Computed values

According to PBEsol ΔSCF on r2SCAN+rVV10 geometries, a surface Zr atom (bonded to 6 O, and to O of the adsorbate; 1.5 Å below the adsorbate-free surface's top heavy atom; one of 2 alike) beside reacted 2,2,6,6-tetramethyl-3,5-heptanedione (enol) (split into C11H19O2 (on Zr) and H (on O)) on hydroxylated monoclinic ZrO2 (-111) facet with 4.5 μ-OH groups per nm² (coverage 0.56 per nm²) (remark: its lab check passed, but had no case like this; other products may be lower; less sure for a transition metal in a compound) has a core-level Zr 3d5/2 binding-energy shift (relative to the substrate's own line) of 0.02 eV.
At the PBEsol ΔSCF on r2SCAN+rVV10 geometries level, a Zr atom (in C9H17N2Zr; bonded to 2 N and 5 C, and to 2 F of the surface) of reacted ZrCp(NMe2)3 (split into C9H17FN2Zr (with F from the slab, on F) and C2H6N (on Si)) on Si(100)-(2×1), with one F on each dimer atom (coverage 0.85 per nm²) (remark: not checked against measurements; other products may be lower; less sure for a transition metal in a compound) shows a core-level Zr 3d5/2 binding-energy shift (relative to Zr bonded to 3 N and 5 C in gaseous ZrCp(NMe2)3) of 0.95 eV.